Zr substituting for Cu at the (101)[010] symmetric tilt grain boundary in θ-CuAl2 (one solute atom per 0.92 nm²) was studied in RPBE (remark: not checked against measurements; a lower structure of the clean boundary exists; a lower, rearranged form isn't counted; may depend strongly on the coverage), where its energy change on moving the solute from a substitutional site in bulk CuAl$_{2}$ to the most stable segregation site equals -0.96 eV.